Q: What does MACE-MPA-0 (machine-learned potential) give for the (100) surface of ThGaSi (No. 119) (8.3 Å slab)?
A: The γ_surf is 1.16 J/m².